First-principles data

Formula; Space group; System; Functional; Remark; Result
CCHCHCHO* + O* → CCHCHCO* + OH* on Ru(10-11); -; -; RPBE//rev-vdW-DF2; -; activation barrier from the separately adsorbed reactants 1.55 eV
the gas-phase reaction SiI3CH2CHCH2 → SiI2CH2CHCH2 + I; -; -; r2SCAN-D4//PBE0-D3(BJ); not checked against measurements; reaction enthalpy at 298 K 276.0 kJ/mol
Hf2Pd2In; P4/mbm; -; r2SCAN; "not checked against measurements; the phonons aren't converged; the lattice has imaginary phonons at 295 K in one or more functionals"; "product ρλ of resistivity and mean free path (constant mean free path, along a) 33.0 ×10⁻¹⁶ Ω m²; product ρλ of resistivity and mean free path (constant mean free path, along c) 8.17 ×10⁻¹⁶ Ω m²; product ρλ of resistivity and mean free path (constant mean free path, averaged over directions) 16.4 ×10⁻¹⁶ Ω m²"
a-SiO2 with an OH site density of 4.1 sites/nm²; -; "tricarbonyl(2,3-dimethylbutadiene)ruthenium adsorbed on a full inhibitor layer of bis(dimethylamino)dimethylsilane (bound by SiMe2(NMe2)2 + H* → SiC4H12N* + C2H7N; 2.1 per nm²), cell footprint 1.45 nm², gas pressure set to 10 Pa"; transition-state theory on optB88-vdW//r2SCAN+rVV10; "not checked against measurements; one patch of a glass that a learned potential made; the slab has a lower form; with estimated vibrations"; log10 of the equilibrium fractional coverage by the intact molecule, ignoring reactions (250 °C) -5.6
Ge(100)-(2×1) with coadsorbed OH and H (one pair per dimer, all OH along one edge of the dimer row); -; band of the O-H stretch of OH bonded to Ge (4 modes per cell), slab model with a cell area of 1.3 nm²; PBEsol; "not checked against measurements; rough, from few k-points"; infrared intensity (per cell, summed over both in-plane directions) 190 km/mol
amorphous HfO2 with 6.7 OH per nm²; -; "C atom (bonded to 3 H and Si; one of 3 alike) of intact adsorbed SiHMe3, coverage 0.84 per nm²"; r2SCAN on r2SCAN+rVV10 geometries; one small patch, and a learned potential made the glass; "Bader charge of C (ground state) -0.68 e; Bader charge of C (with the core hole, counting its charge) -1.41 e; adsorbate's gain of Bader electrons with the core hole (which overstates the charge transfer) 0.09; range of the initial-state C 1s shifts over the like atoms (highest less lowest) 0.42 eV"
gaseous MoOF; -; p = 10 Pa, p(N2) = 100 Pa; unimolecular rate theory on PBE0-D3(BJ); the same calculation in ωB97M-V missed its lab check on main-group rates; "log10 of an upper bound on the total one-step unimolecular decomposition rate in s⁻¹ (100 °C) -69.5; log10 of an upper bound on the total one-step unimolecular decomposition rate in s⁻¹ (200 °C) -52.8; log10 of an upper bound on the total one-step unimolecular decomposition rate in s⁻¹ (300 °C) -41.9; log10 of an upper bound on the total one-step unimolecular decomposition rate in s⁻¹ (400 °C) -34.3"
gas-phase reaction Ru(C6H6) + Si(NH2)4 → RuH(NHSi(NH2)3)(C6H6); -; "second reactant: a molecular model of an amino group; surface modeled: silicon nitride"; PW6B95-D3(BJ)//ωB97X-D3(BJ) (ωB97X-V for some structures); "not checked against measurements; another of the model's groups binds in the highest saddle, which may lie too low"; activation enthalpy at 298 K (from separated reactants, singlet path) -83.0 kJ/mol
corundum-type Ga2O3; -; Cu substitutional on Ga (CuGa), atoms exchanged with reservoirs of the pure elements; rev-vdW-DF2 with HSE06 band edges; not checked against measurements; "formation energy with Fermi level in mid gap 4.02 eV; most stable charge with Fermi level in mid gap 0.00 e"
an adlayer of NH2 on Si-terminated TiSi(210) (axes b < c < a); -; 0.97 nm² cell; rev-vdW-DF2; -; "work function (1.0 per nm²) 4.05 eV; mean Bader charge per adsorbate (1.0 per nm²) -0.71 e; work function (4.1 per nm²) 2.93 eV; mean Bader charge per adsorbate (4.1 per nm²) -0.75 e; work function (6.2 per nm²) 2.75 eV; mean Bader charge per adsorbate (6.2 per nm²) -0.71 e"
rhombohedral AlF3; -; interstitial B (B_{i}); HSE06; "a lower state may be missing; this method missed its lab check"; "highest stable charge 3 e; lowest stable charge -1 e"
the gas-phase reaction HfCl4(OMe2) → HfCl4 + Me2O; -; -; PBE0-D3(BJ); not checked against measurements; "bond dissociation enthalpy at 298 K 64.6 kJ/mol; reaction entropy at 298 K and 1 bar 149 J/(mol K)"
amorphous 1:3:2 indium-gallium-zinc oxide; -; "In atom (bonded to 6 O; to 5 O without the defect; 2.30 Å from the defect) at an O vacancy (charge +2; the missing O was bonded to 2 In, 1 Ga and 1 Zn; nearest metals Ga at 2.1 Å, In at 2.3 Å, Zn at 2.5 Å, In at 2.7 Å and Ga at 3.6 Å)"; r2SCAN; "not checked against measurements; a learned potential made the glass; includes a lasting rearrangement of the glass; without the cell's charged background, about 0.2 eV higher per unit of positive charge; with the core hole its sign may differ"; "initial-state In 1s binding-energy shift (relative to its element's mean in the defect-free film) 0.08 eV; initial-state In 1s binding-energy shift (relative to the same atom without the defect) -0.24 eV"
amorphous InGaZnO4 (cooled at 3 K/ps); -; "O vacancy holding one H (charge 0; as H on metal; the missing O was bonded to 3 In; nearest metals In at 2.1 Å, In at 2.1 Å, In at 2.2 Å, Zn at 2.9 Å and Ga at 3.5 Å)"; HSE06 on r2SCAN geometries; "not checked against measurements; a learned potential made the glass; it may ionize in a larger cell; this form is never the stable one in HSE06"; "standard deviation of the whole ESR pattern from In, Ga and H hyperfine splittings 165.5 mT; standard deviation of the whole ESR pattern from In, Ga and H hyperfine splittings (without the nucleus that adds most) 105.8 mT; participation ratio of the spin (as a share of a cell of about 170 atoms) 0.080"
an interstitial N2 molecule in amorphous Ga-Zn oxide (Ga:Zn = 1:5); -; at a site beside a void where it rests at charge 0 as an N2 molecule, with N bonded to no metal, and N bonded to no metal, Fermi level at the conduction band minimum, against N2 gas; HSE06; "a learned potential made the glass; not checked against measurements; without dispersion; one site in one model"; formation energy (charge 0) 0.85 eV
clean Si-Co-Si trilayer-terminated CoSi2(111); -; "C atom (in C2F3O; bonded to O and C, and to Co of the surface) of reacted CF3COOH (split into OH (on Co and Si) and C2F3O (on Co and Si)), adsorption density 0.91 nm⁻²"; r2SCAN on r2SCAN+rVV10 geometries; other products may be lower; "Bader charge of C (ground state) 0.53 e; Bader charge of C (with the core hole, counting its charge) -0.31 e; adsorbate's gain of Bader electrons with the core hole (which overstates the charge transfer) 1.13"
zinc-blende GaP; F-43m; W substitutional on Ga (WGa), defect density 1e20 cm-3, +1 charge state, 2 unpaired spins, electron-phonon scattering not included; HSE06 (partly with r2SCAN force constants) + T-matrix and Boltzmann transport; "the same calculation in r2SCAN missed its lab check on dopants that give free carriers; the defect's scattering is probably a little low; leaves out scattering by the defect's spin or reorientation; from a small supercell, whose images affect the defect strongly"; lattice thermal conductivity at 300 K (with only the defect's force-constant change) 73.7 W/(m K)
one Pt atom on free-standing monolayer h-BN with a single B vacancy, at 4% biaxial tension; -; at the transition state for passing through; r2SCAN+rVV10; -; "distance from the sheet's mid-plane 0.00 Å; Bader charge of Pt 0.82 e; Hirshfeld moment of Pt 0.48 μB; net spin moment 1 μB; shortest Pt-N distance 1.89 Å; deformation energy of the sheet 0.66 eV"
H-covered 4H-SiC(000-1) with bilayer steps; -; "reaction CH4(g) + H* → CH3* + H2(g) (exchange with a surface group; the two bonds swap partners) at a surface Si atom at a step's edge, 2.62 nm² cell"; ωB97M-V//r2SCAN+rVV10; not checked against measurements; "activation barrier (from the adsorbed state) 3.79 eV; transition-state energy (relative to the separated reactants) 3.62 eV; reverse barrier (from the adsorbed products) 3.32 eV; overall barrier (largest rise from any state to a later one, desorption included) 3.79 eV"
zinc-blende InP; F-43m; Ca substitutional on In (CaIn), q = -1, no scattering by free electrons or holes; PBEsol (partly with r2SCAN force constants) + T-matrix and Boltzmann transport; "the same calculation in r2SCAN missed its lab check on dopants that give free carriers; the defect's scattering is probably a little low"; "threshold defect concentration (lowering the lattice thermal conductivity at 300 K by 10%) 1.5e+18 cm⁻³; threshold defect concentration (lowering the lattice thermal conductivity at 300 K by 50%) 3.1e+19 cm⁻³"
fluorinated α-Al2O3(0001), with 15.3 bridging F per nm²; -; recoil ejection of O from the surface, 23.24 eV primary knock-on atom O, 2.07 Å deeper than the outermost atom, 4 O–Al bonds to the slab, directed along the normal toward vacuum, 1.37 nm² cell, 0 K, one simulation; r2SCAN molecular dynamics; -; "greatest force pulling the O back 15.94 eV/Å; rise of the O at the greatest force 1.15 Å; angle of its flight from the normal (as the O comes clear) 1 degrees; kinetic energy of its lateral motion (as the O comes clear) 0.00 eV; kinetic energy of the slab (as the O comes clear) 4.64 eV; largest displacement in the slab (as the O comes clear) 1.17 Å"
anatase TiO2:Be,W (1 Be and 1 W at Ti sites, 8-formula-unit cell); -; lowest-energy configuration found, zero stress, space group P1, axes of the ideal anatase cell with a ≤ b; LDA; "not checked against measurements; includes local shifts around the defects"; "mean polar displacement of Ti along a 0.004 Å; mean polar displacement of Ti along b 0.016 Å; mean polar displacement of Ti along c 0.029 Å"
(0001) face of beta-Si3N4 carrying 6.0 NH2 sites and 6.0 NH sites per nm²; -; band of the symmetric N-H stretch of weakly hydrogen-bonded NH2 bonded to Si (2 modes per cell) at the reacting site after the step N-H* + Si(nPr)Cl3 → N-Si(nPr)Cl2* + HCl, slab model with a cell area of 1.5 nm²; PBEsol; "such values missed their lab check in r2SCAN+rVV10; the product may have lower forms"; harmonic wavenumber (intensity-weighted mean) 3384 cm-1
Si2N2O; Cmc21; vacancy of O next to a vacancy of Si, charge -3, spin 1/2, about C1 symmetry; HSE06; -; "net spin on all the N atoms 0.27 electrons; net spin on all the O atoms 0.02 electrons; net spin on all the Si atoms 0.71 electrons"